SevenNet-0 (machine-learned potential) run on trigonal SnTiO₄ (P312) finished: formation enthalpy = -2.20 eV per atom
r2SCAN run on rhombohedral Hf₃Nb₂C₅ (R-3m) finished: formation enthalpy = -0.98 eV per atom
PBE run on trigonal Ga₆P₃As₂Sb (P3m1) finished: formation enthalpy = -0.31 eV per atom
PBE run on rhombohedral B₂NP (R3m) (remark: doubtful: it includes the strain energy of another functional's geometry) finished: formation enthalpy = -0.28 eV per atom
r2SCAN run on monoclinic ordered In₀.₅Al₁.₅NAs (Pm) (remark: doubtful: it includes the strain energy of another functional's geometry) finished: formation enthalpy = -0.57 eV per atom
PBEsol run on Ti4NbAl2C3 (R3m) finished: formation enthalpy = -0.78 eV per atom
PET-OMat-S+D3(BJ) (machine-learned potential) run on MgZn3S2Se2 (Fmm2) finished: formation enthalpy = -0.90 eV per atom
MS2 run on monoclinic Ga₂AlP₃ (Cc) (remark: doubtful: it includes the strain energy of another functional's geometry) finished: formation enthalpy = -0.52 eV per atom
r2SCAN+rVV10 run on monoclinic RuNiGeSi (P2₁) finished: formation enthalpy = -0.42 eV per atom
PET-OMat-S (machine-learned potential) run on orthorhombic RuCoNi₃Al₅ (Amm2) finished: formation enthalpy = -0.65 eV per atom
SevenNet-l3i5+D3(BJ) (machine-learned potential) run on zircon-type scandium arsenate finished: formation enthalpy = -2.29 eV per atom
PBE+D3(BJ) run on monoclinic ordered Ga₀.₈Al₀.₂Sb₀.₄As₀.₆ (Cm) (remark: doubtful: it includes the strain energy of another functional's geometry) finished: formation enthalpy = -0.22 eV per atom
SevenNet-l3i5 (machine-learned potential) run on rhombohedral SrHfNi₂Bi₂ (R3m) finished: formation enthalpy = -0.43 eV per atom
PBEsol run on hexagonal tungsten phosphide (P-6m2) finished: formation enthalpy = -0.50 eV per atom
PET-MAD-S 1.6 (machine-learned potential) run on orthorhombic ordered Hf₀.₂₅Zr₀.₇₅N (Cmmm) finished: formation enthalpy = -1.97 eV per atom
r2SCAN+rVV10 run on orthorhombic ordered SnS₀.₅Se₀.₅ (Amm2), 2D slab, 1 layer finished: formation enthalpy = -0.35 eV per atom
LDA run on LaCrGe3 (P63/mmc) (remark: doubtful: it includes the strain energy of another functional's geometry) finished: formation enthalpy = -0.50 eV per atom
SevenNet-l3i5 (machine-learned potential) run on monoclinic ordered K₀.₂₅Rb₀.₇₅TaO₃ (Cm) finished: formation enthalpy = -2.63 eV per atom
LAK run on monoclinic tantalum pentoxide (Cm) (remark: doubtful: it includes the strain energy of another functional's geometry) finished: formation enthalpy = -3.14 eV per atom [experiment: Ta2O5 (phase not stated): formation enthalpy = -2090 kJ/mol (298 K)]
PBE run on La2Pd4Ga3Al3 (P6/mmm) (remark: doubtful: it includes the strain energy of another functional's geometry) finished: formation enthalpy = -0.79 eV per atom
PBE run on orthorhombic YHO₂ (Pmn2₁) finished: formation enthalpy = -2.65 eV per atom
PBEsol run on orthorhombic Ni₂CuAl₃ (Cmmm) finished: formation enthalpy = -0.54 eV per atom
MACE-MPA-0 (machine-learned potential) run on monoclinic Fe₉CoPt₂ (P2/m) finished: formation enthalpy = -0.05 eV per atom
LDA run on hexagonal Mn₃Pd₃SiGe₂ (P-62m) finished: formation enthalpy = -0.25 eV per atom